First-principles data

| Crystal | System | Functional | Remark | Segregation energy from its most stable site in bulk Cu (negative if bound) (most stable site) [eV] |
|---|---|---|---|---|
| Cl at the Σ9 symmetric tilt GB in fcc Cu with boundary plane (221) and tilt axis [1-10] | solute coverage 1.3 atoms/nm² | r²SCAN | this method missed its lab check | -0.78 |